Simulation summary

trinickel aluminide (#221), Cl_i defect, most stable site, Cl next to 6 Ni, Cl taken from Cl2 gas; r²SCAN (remark: not checked against measurements; run without spin, though r2SCAN would give the crystal moments; the small cell strains the interstitial, raising its energy); heat of solution without zero-point correction 4.11 eV; E_sol (with ZPE) 4.17 eV
TiAl (P4/mmm), S trapped at a vacancy of Ti, S next to 4 Ti and 8 Al, including the vacancy's formation, S taken from H2S with release of H2, removed Ti referred to the pure element; PBEsol on rescaled r²SCAN geometries (remark: not checked against measurements; run without spin, though r2SCAN would give the crystal moments); heat of solution without zero-point correction 0.00 eV; energy of solution corrected for zero-point vibrations using r2SCAN frequencies -0.10 eV
WN (Pm-3m), Si on W's site, rich limits set by the pure elements or spontaneous vacancies, ignoring other compounds; r²SCAN (remark: not checked against measurements); dissolution energy of Si from bulk Si (W-rich) 2.49 eV; dissolution energy of Si from bulk Si (N-rich) 1.54 eV
fluorine-doped silicate glass (SiOF) with 7 at% F (Si36F8O68 supercell), one H2O molecule, at one cell's lowest site, centred 3.23 Å from the nearest atom of the undisturbed glass, closest contact H to F 2.33 Å; r²SCAN+rVV10 (remark: not checked against measurements; the glass is a bond-switching model); solution energy (relative to the free gas, negative if bound) -0.57 eV; vibrational zero-point contribution to the solution energy E_sol 0.06 eV